DFT results

theta-Al<sub>2</sub>O<sub>3</sub>, point defect F<sub>O</sub>, on the O site with 3 Al neighbours at a mean 1.79 Å, net spin 0 μB at charge +1 and 1 μB at charge 0, in a metastable form at charge +1 by HISS (remark: one charge is never the lowest (negative U); from an extrapolated curve; such barriers missed their lab check, and real ones can be far lower) -> classical thermal barrier for electron capture from the 1D configuration-coordinate model, starting charge state +1 0.30 eV, E<sub>b</sub> (Marcus), electron capture, q = +1 0.29 eV, Marcus barrier for hole capture in charge state 0 1.26 eV
4H-CSi (P6<sub>3</sub>mc, No. 186), Cl<sub>C</sub>-Vac<sub>Si</sub>, on the hexagonal site of Si and the quasi-cubic site of C, net spin 1 μB at charge +2 and 2 μB at charge +1 by HSE06 (remark: the spin is unsure; may be a broken-symmetry spin state; such barriers missed their lab check, and real ones can be far lower) -> hole capture barrier E<sub>b</sub> (classical, CCD, initial charge state q = +1) 0.29 eV, Marcus barrier for hole capture in charge state +1 0.29 eV
diamond-cubic Ge, Ga<sub>Ge</sub>-In<sub>Ge</sub>, net spin 1 μB at charge -1 and 0 μB at charge -2 by DD-r²SCAN (remark: the pair isn't bound at some charges; such barriers missed their lab check, and real ones can be far lower) -> classical thermal barrier for electron capture from the 1D configuration-coordinate model, starting charge state -1 0.05 eV
wurtzite GaN (P6<sub>3</sub>mc, No. 186), P<sub>N</sub>-Vac<sub>Ga</sub>, net spin 1 μB at charge 0 and 0 μB at charge -1 by r²SCAN (remark: the same atoms are lower as another defect; it has rearranged away from the named sites; one charge would lose its carrier to a band; the carrier changes its orbital on the way; a real capture probably passes through an excited state; one vibration describes it poorly; such barriers missed their lab check, and real ones can be far lower) -> classical thermal barrier for electron capture from the 1D configuration-coordinate model, starting charge state 0 1.80 eV, hole capture barrier E<sub>b</sub> (classical, CCD, initial charge state q = -1) 0.64 eV
zinc-blende InP, point defect Bi<sub>In</sub>, net spin 1 μB at charge +1 and 0 μB at charge 0 by r²SCAN (remark: such barriers missed their lab check, and real ones can be far lower) -> classical thermal barrier for electron capture from the 1D configuration-coordinate model, starting charge state +1 0.24 eV, E<sub>b</sub> (Marcus), electron capture, q = +1 0.27 eV, hole capture barrier E<sub>b</sub> (classical, CCD, initial charge state q = 0) 0.29 eV, Marcus barrier for hole capture in charge state 0 0.24 eV
monoclinic HfO<sub>2</sub> (P2<sub>1</sub>/c, No. 14), W<sub>Hf</sub>-Vac<sub>Hf</sub>, net spin 1 μB at charge +1 and 0 μB at charge 0, in a metastable form at charge 0 by r²SCAN (remark: one charge is never the lowest (negative U); such barriers missed their lab check, and real ones can be far lower) -> classical thermal barrier for electron capture from the 1D configuration-coordinate model, starting charge state +1 1.65 eV
cuprite (Cu<sub>2</sub>O), point defect H<sub>i</sub>, net spin 1 μB at charge 0 and 0 μB at charge -1, in a metastable form at charge -1 by HISS (remark: from an extrapolated curve; such barriers missed their lab check, and real ones can be far lower) -> hole capture barrier E<sub>b</sub> (classical, CCD, initial charge state q = -1) 2.48 eV
anatase O<sub>2</sub>Ti (I4<sub>1</sub>/amd, No. 141), point defect Cr<sub>Ti</sub>, net spin 2 μB at charge 0 and 3 μB at charge -1 by HSE06 (remark: the carrier changes its orbital on the way; the host also self-traps holes; from an extrapolated curve; such barriers missed their lab check, and real ones can be far lower) -> hole capture barrier E<sub>b</sub> (classical, CCD, initial charge state q = -1) 0.14 eV
beta-Ga<sub>2</sub>O<sub>3</sub> (C2/m, No. 12), S<sub>O</sub>-Vac<sub>Ga</sub>, on the Ga site with 4 O neighbours at a mean 1.84 Å and the O site with 4 Ga neighbours at a mean 2.01 Å, net spin 1 μB at charge +2 and 0 μB at charge +1, in a metastable form at charge +2 and +1 by r²SCAN (remark: it has rearranged away from the named sites; one charge is never the lowest (negative U); the same atoms are lower as another defect; such barriers missed their lab check, and real ones can be far lower) -> classical thermal barrier for electron capture from the 1D configuration-coordinate model, starting charge state +2 0.17 eV, E<sub>b</sub> (Marcus), electron capture, q = +2 0.26 eV
beta-N<sub>4</sub>Si<sub>3</sub> (P6<sub>3</sub>/m, No. 176), point defect Tc<sub>Si</sub>, net spin 1 μB at charge -2 and 0 μB at charge -3, in a metastable form at charge -3 by HSE06 (remark: one charge is never the lowest (negative U); a lower electronic state was found; such barriers missed their lab check, and real ones can be far lower) -> classical thermal barrier for electron capture from the 1D configuration-coordinate model, starting charge state -2 0.20 eV, E<sub>b</sub> (Marcus), electron capture, q = -2 0.18 eV
ordered Hf<sub>0.5</sub>Zr<sub>0.5</sub>O<sub>2</sub> (Pc, No. 7), Ga<sub>Hf</sub>-Vac<sub>O</sub>, on the O site with 2 Hf + 1 Zr neighbours at a mean 2.11 Å, net spin 0 μB at charge -1 and 1 μB at charge -2 by DD-r²SCAN (remark: such barriers missed their lab check, and real ones can be far lower) -> classical thermal barrier for electron capture from the 1D configuration-coordinate model, starting charge state -1 0.00 eV, E<sub>b</sub> (Marcus), electron capture, q = -1 0.00 eV
cubic Y2O3 (Ia-3), vacancy of Y, on the Y site with 6 O neighbours at a mean 2.28 Å, net spin 0 μB at charge -1 and 1 μB at charge -2, in a metastable form at charge -2 by HSE06 (remark: one charge is never the lowest (negative U); a lower electronic state was found; one vibration describes it poorly; the host also self-traps holes; such barriers missed their lab check, and real ones can be far lower) -> hole capture barrier E<sub>b</sub> (classical, CCD, initial charge state q = -2) 0.26 eV